DFT results

We ran r²SCAN+rVV10 on N-adsorbed Rh(100) (θ = 7.0 N/nm², initially adsorbate-free surface) (1.15 nm² supercell) (remark: its electronic state is in doubt; r2SCAN+rVV10's magnetism here may be an artefact; this method missed its lab check on level shifts) and found that its work function is 5.46 eV and its ΔΦ relative to the unmodified surface is 0.26 eV.

We ran PBEsol on rescaled r²SCAN geometries on a free-standing (111) slab, 0.71 nm thick, of cubic Au (space group Fm3̄m) (3 atomic planes, ordered array of 6.8 N adatoms per nm² on the upper surface) (remark: this method missed its lab check on elements' work functions) and found that its electron work function W, mean of the top and bottom sides is 5.65 eV.